First-principles data

With PBEsol+DMFT at 600 K with a fixed double counting, we obtain for W7Cr (Im-3m) a relative DMFT spectral weight of the magnetic ions at the poorer gap edge (taken as 0 for no gap or a gap set by a wide band) of 0.00 %.